Computed values

crystal, symmetry, system, method, remark, result
θ-Al2O3, C2/m, "vacancy of O next to a vacancy of O, charge -1, spin 1/2, on the O site with 3 Al at a mean 1.83 Å and the O site with 3 Al at a mean 1.79 Å, about C1 symmetry", DD-PBE0 on HSE06 geometries, -, total spin-up minus spin-down population of the Al atoms 0.72 electrons; total spin-up minus spin-down population of the O atoms 0.28 electrons
Ru at the symmetric Σ3 (111)[1-10] tilt GB in body-centered cubic W, -, "taking the place of tungsten atoms, 5.75 solute atoms per square nanometre", DFT-r2SCAN, -, d_min(Ru-W) 2.41 Å; Bader charge of the Ru solute -1.00 e; solute-induced expansion normal to the boundary (relative to the clean boundary) -0.26 Å
the reactant complex of the gas-phase abstraction CrO2Cl2 + CH3 → CrO2Cl + CH3Cl, -, doublet, PW6B95-D3(BJ)//ωB97X-D3(BJ), not checked against measurements, ΔH_298 with respect to the isolated reactants -0.4 kJ/mol
(10-14) MgCl2 surface, -, "reaction Mg* + 2 Cl* + Hdmae(g) → Mg vacancy + MgCl(dmae)(g) + HCl(g) (dmae = 2-dimethylaminoethoxide) at a top Mg atom (originally bonded to 5 Cl), lateral cell area of 1.56 nm²", ωB97M-V//r2SCAN+rVV10, r2SCAN+rVV10 missed its lab check on which materials etch, ΔE_overall per atom removed 3.38 eV
SiO2/GaN (polar faces), -, N atom (bonded to 1 Ge at 1.87 Å and 3 Ga at 1.97 to 2.02 Å; bonded to the added Ge; 1.4 Å into the GaN from the interface at the Ga face (0001) of GaN) at a Ga dangling bond (backed by three N) with Ge in place of the Ga (charge +1; spin moment 1 μB; 0.7 Å into the GaN from the interface at the Ga face (0001) of GaN) in a stack, PBEsol ΔSCF on HSE06 geometries, atoms' shifts narrowly missed their lab check; one small model of the interface; the mean of any spin-split line, XPS binding-energy shift of N 1s from the same atom's defect-free value 0.89 eV
(CH3)3CNH2 on Ru(0001) with 3.1 Me-amd nm⁻² preadsorbed, -, "1.59 nm² cell, Me-amd: N,N'-dimethylacetamidinate", rev-vdW-DF2, -, longest intra-adsorbate C-C bond length 1.54 Å; C-N bond length of the adsorbed species 1.48 Å
ZB indium monophosphide, -, "Be_In-P_In associate, lowest-energy configuration for each charge state", DD-r2SCAN, -, lowest principal elastic dipole moment at charge 0 (positive sign: defect expands the lattice) -19.1 eV; intermediate eigenvalue of the elastic dipole tensor in charge state 0 (positive for lattice expansion) -18.5 eV; largest principal value of the elastic dipole tensor in charge state 0 (positive for lattice expansion) -9.4 eV
SiC, F-43m, "in tension along [210], other stresses relaxed", RPBE, -, tensile Cauchy stress σ at a strain of 30% 54.6 GPa; tensile Cauchy stress σ at a strain of 32.5% 53.8 GPa; tensile Cauchy stress σ at a strain of 35% 52.5 GPa
Si28B6P4O75 model of BPSG with three B and two P for every 14 Si, -, "reaction B-O + HBr → B-Br + H-O of one molecule with one B-O bond, for one 1.35 Å bond taken as typical, with O (linking 1 B and 1 Si at 142°) displaced from the attacked B (3-fold coordinated by O)", r2SCAN on r2SCAN+rVV10 geometries, "barely checked against measurements; the glass is a bond-switching model; probably about 0.2 eV too low, to judge by coupled cluster on molecules; the highest of 2 saddles", reaction barrier measured from the free molecule and the empty glass 1.87 eV; ΔE‡ relative to the molecule's lowest minimum beside the bond 1.62 eV
ZnTe (F-43m) with Cu on 6.25% of the Zn sites (1.1×10²¹ cm⁻³), -, "periodic array of neutral dopants, at the undoped r2SCAN+rVV10 lattice, no spin-orbit coupling", LAK on r2SCAN geometries, not checked against measurements, Fermi-surface spectral weight of the unfolded band 66 %; Cu character of the band at the Fermi surface 20 %; contribution of the replaced host atom to the band at the Fermi surface before doping 1.2 %
Sb at the coincidence interface of Cu(111) with Al-terminated α-Al2O3(0001), -, "most stable site, one solute atom per 0.72 nm², matched at 13:4 surface cells, rotated by 13.9°, Al2O3 strained by -4.2% and -4.2%", DFT-r2SCAN, "an idealized interface, with no sites tried inside the Al2O3", d_min(Sb-Cu) at the Sb solute 2.63 Å; d_min(Sb-O) at the Sb solute 3.46 Å; d_min(Sb-Al) at the Sb solute 3.58 Å; Bader charge of the Sb solute 0.13 e; V_Voronoi of the Sb solute 16.0 Å³
hydrogenated amorphous silicon carbon nitride (SiCN:H) with 21 at.% H (model composition Si46N32C26H28), -, "reaction Si-H + HBr → Si-Br + H2 of one molecule with one Si-H bond, attack at Si with 1 H, 1 N and 2 C nearest neighbors, breaking a typical 1.49 Å bond to H, itself attached to 1 Si", r2SCAN on r2SCAN+rVV10 geometries, "barely checked against measurements; the glass is a bond-switching model; this glass's gap and easiest reactions may be those of defects; probably about 0.2 eV too low, to judge by coupled cluster on molecules", reaction barrier measured from the free molecule and the empty glass 2.10 eV; ΔE‡ relative to the molecule's lowest minimum beside the bond 0.38 eV
(111) face of silicon with Br at a coverage of 0.9 nm⁻² substituting for H in an original termination of one H per outermost atom, -, "recoil ejection of SiBr from the surface, SiBr with 3 Si-Si bonds to the surface given a translational kick straight out along the normal, its Si starting 2.26 Å under the highest atom, in a 1.15 nm² cell at 0 K", r2SCAN+rVV10 on r2SCAN geometries, the same calculation in r2SCAN missed its lab check on differences between elements' cohesive energies, ΔE for removal of neutral SiBr to infinity (all atoms frozen) 6.57 eV
gaseous La(iPrCp), -, name: (isopropylcyclopentadienyl)lanthanum, G0W0@ωB97X-D3(BJ)//ωB97X-D3(BJ), not checked against measurements; a ground state's spin is unsure; spin-contaminated, "electron binding energy of occupied level 7, numbered downward from the highest with degenerate levels taken together 12.9 eV; electron binding energy of occupied level 8, numbered downward from the highest with degenerate levels taken together 13.5 eV; electron binding energy of occupied level 9, numbered downward from the highest with degenerate levels taken together 14.2 eV; electron binding energy of occupied level 10, numbered downward from the highest with degenerate levels taken together 14.6 eV; electron binding energy of occupied level 11, numbered downward from the highest with degenerate levels taken together 15.4 eV; electron binding energy of occupied level 12, numbered downward from the highest with degenerate levels taken together 16.6 eV"
Pt (platinum), "Fm-3m, no. 225", "In_Pt at the 60° 1/2⟨110⟩ dislocation, b = 1/2⟨110⟩, line direction ⟨110⟩, slip plane (111), defect spacing of 8.3 Å along the line", DFT-PBEsol, -, "bulk value of the shortest In bond length 2.77 Å; net charge on the indium atom from Löwdin population analysis, in the bulk -0.66 e"
"HfO2(-111) (monoclinic, fluorinated, 18.3 F/nm²)", -, "one impact of a neutral 25 eV Cl atom, projectile launched perpendicular to the surface, aimed to miss fluorine at height 1.0 Å by 1.14 Å and hafnium at depth 0.5 Å by 1.30 Å, 0 K substrate, negative depths lie above the highest host atom", r2SCAN molecular dynamics, "one trajectory, not a mean", substrate kinetic energy E_k at 252.4 fs 9.36 eV; substrate kinetic energy E_k at 378.1 fs 8.99 eV
bare (001) surface of C54-TiSi2, -, "surface Si atom (bonded to 2 Si and 4 Ti, and to Ti of the adsorbate; 0.1 Å below the adsorbate-free surface's top heavy atom) beside reacted Ti(NEtMe)4 (split into C9H24N3Ti (on Si and Ti) and C3H8N (on Ti)), at a coverage of 0.64/nm²", PBEsol ΔSCF on r2SCAN+rVV10 geometries, "its lab check passed, but had no case like this; the thin slab distorts; the surface is metastable, as it has a lower form; other products may be lower", "E_B(Si 2p3/2) (E_F = 0, calibrated to one experimental line) 99.15 eV; XPS chemical shift of Si 2p3/2 from the substrate component -0.01 eV"
rutile titanium(IV) oxide, -, "Tc_Ti defect, charge 0, spin 3/2, about D2h symmetry, nucleus: O with 2 Ti at 1.94 to 1.96 Å and 1 Tc at 1.99 Å, 1.99 Å from the atom with the most spin, mean of 4 alike", r2SCAN on HSE06 geometries, -, net unpaired spin inside the atomic Voronoi polyhedron 0.089 electrons
a shorted capacitor of wurtzite Al0.67Sc0.33N (0001) between Ti-ended TiN(111) electrodes, -, "8 cation planes thick, ordered alloy with zigzag chains of the rarer cation, rock-salt TiN strained to fit the film, abrupt single-domain model, with Ru in place of the metal of the electrode's first plane at its top interface, polarized away from the top interface", r2SCAN+rVV10, not checked against measurements; the electrode is strained by up to 5.6%; an electrode reconstructed, fraction of the bulk out-of-plane polarization retained at the center of the film 100 %
alpha-quartz silicon(IV) oxide, -, "Hf_Si-K_i associate, lowest-energy configuration for each charge state", DD-r2SCAN, depends on the cell's size; not checked against measurements, "lowest eigenvalue of the elastic dipole tensor in charge state +1, with the Fermi level at the VBM (positive for lattice expansion) 3.8 eV; middle principal elastic dipole moment at charge +1, Fermi level at VBM (sign convention: positive expands the crystal) 10.6 eV; largest elastic dipole eigenvalue at charge +1, Fermi energy at the valence-band maximum (positive if the lattice expands) 20.0 eV"
diamond-cubic Ge, Fd-3m, "Sn on Ge's site next to interstitial F, at the measured lattice, charge +1, atom: Ge with 1 F at 1.88 Å and 3 Ge at 2.42 to 2.43 Å, 1.9 Å from the defect", DFT-r2SCAN, -, ground-state q_Bader(Ge) 0.42 e; change in Ge Bader charge relative to the perfect crystal 0.42 e
solid Fe(C5H3BrI)(C5H5) (C5H3BrI has SMILES Brc1c[cH-]cc1I), -, "P212121 molecular crystal, primitive cell of 4 formula units", rev-vdW-DF2, this method missed its lab check on differences between like compounds; this functional's sublimation energies depend on the pseudopotentials, sublimation energy at 0 K without ZPE 100.1 kJ/mol; ΔH_sub(298 K) 95.7 kJ/mol; cohesive energy of the crystal relative to unrelaxed molecules 102.3 kJ/mol; monomer relaxation energy E(optimized) − E(crystal geometry) -2.2 kJ/mol
bare tantalum (110) facet, -, "etch step SF6(g) → F (on 2 Ta) + 4 F (each on 3 Ta) + SF (on 4 Ta) (SF6 breaking its S-F bond), lateral cell area of 1.23 nm²", r2SCAN+rVV10, not checked against measurements, activation energy from the adsorbed state 0.09 eV; TS energy relative to separated reactants -0.14 eV; activation energy of the reverse reaction 16.39 eV; highest overall barrier between any state and a later state on the energy profile 0.09 eV
hafnon (hafnium(IV) silicate), -, "Si_Hf-Ti_Hf associate, charge state 0", DFT-r2SCAN, -, "mean Bader charge on 2 O atoms at 2.8 Å from the defect centre -1.46 e; Bader charge on a single O atom at 3.2 Å from the defect centre, the lower of 2 distinct values there -1.55 e; Bader charge of one O atom 3.2 Å from the defect center (higher value of the 2 types at that distance) -1.47 e; Bader charge of one O atom 3.3 Å from the defect center -1.58 e; Bader charge of one Si atom 3.5 Å from the defect center 3.18 e; Bader charge of one O atom 3.5 Å from the defect center -1.58 e"
bare rutile SnO2(110), -, "ordered monolayer of the carboxylic acid C8H8O2 (R-COOH → RCOO* + H*, R = benzyl, H* on a surface anion), 4.66 molecules per nm², 2 per cell", optB88-vdW on rev-vdW-DF2 geometries, "not checked against measurements; sensitive to the slab's thickness; not every molecule is bonded to the surface; protons moved, so the layer isn't quite the equation's product", "per-molecule reaction energy ΔE_r (from the uncoated surface and gaseous reactant, ΔE_r < 0 favorable) -2.40 eV"
Si-O bond of Si(OH)3-OB(OH)2 (model cluster of borosilicate glass) cleaved in water by two HF units, -, "extra explicit H2O: 3, etchant: 1 mol/L, preassociated, mechanism: associative", ωB97M-V/SMD//B3LYP-D4, this method missed its lab check, electronic energy of the post-reactive complex measured from the reactants at infinite separation -61.5 kJ/mol
TaN (tantalum(III) nitride), "P-6m2, no. 187", manganese interstitial migration, optB86b-vdW on r2SCAN geometries, not checked against measurements, "E_m in the (001) plane 3.56 eV; upper limit on the migration energy for diffusion in all three dimensions 3.62 eV; solution energy at the highest saddle point, relative to bulk Mn 11.04 eV"
one Sb adatom at the triangular-microfaceted B step of the Cu(111) surface, -, -, DFT-PBEsol, not checked against measurements, "E_ad at the lower side of the step edge (isolated-atom reference, negative = stable) -4.350 eV"
gaseous SiH, -, name: silylidyne radical, binary-encounter-Bethe (BEB) theory on G0W0 levels//ωB97X-D3(BJ), not checked against measurements, total electron ionization cross section at 8 eV 0.00403 Å²; total electron ionization cross section at 10 eV 0.406 Å²; total electron ionization cross section at 12 eV 1.05 Å²; total electron ionization cross section at 15 eV 1.97 Å²; total electron ionization cross section at 20 eV 3.19 Å²; total electron ionization cross section at 30 eV 4.45 Å²
diffusion of the pair of substitutional Cu and a vacancy on Si sites in bulk fluorite CoSi2, -, -, DFT-PBEsol, not checked against measurements, migration barrier E_m 1.63 eV
monoclinic zirconium(IV) oxide, "P21/c, no. 14", "N_O-Ti_Zr associate, charge +2, spin 1/2, on the O site with 3 Zr at a mean 2.09 Å, about C1 symmetry, nucleus: O with 1 N at 1.36 Å, 2 Zr at 2.26 to 2.28 Å and 1 Ti at 2.28 Å, 1.36 Å from the atom with the most spin", DD-PBE0 on HSE06 geometries, -, ¹⁷O Fermi contact term -10.6 MHz; anisotropic part b of the ¹⁷O hyperfine interaction (A∥ = a_iso + 2b) -21.3 MHz; ¹⁷O NQCC -11.1 MHz; net unpaired spin inside the atomic Voronoi polyhedron 0.123 electrons
amorphous form of Ga2O3, -, "O atom (bonded to 4 Ga; 3.53 Å from the defect) at an O vacancy with one H 2.9 Å away (charge -1; as H on metal; the missing O was bonded to 3 Ga; the metals nearest to the vacant site are Ga at 1.3 Å, Ga at 1.6 Å, Ga at 2.6 Å, Ga at 3.5 Å and Ga at 3.5 Å)", HSE06 on r2SCAN geometries, such values missed their lab check; a learned potential made the glass; metals trap two of the electrons, ¹⁷O quadrupole coupling constant (C_Q) 2.94 MHz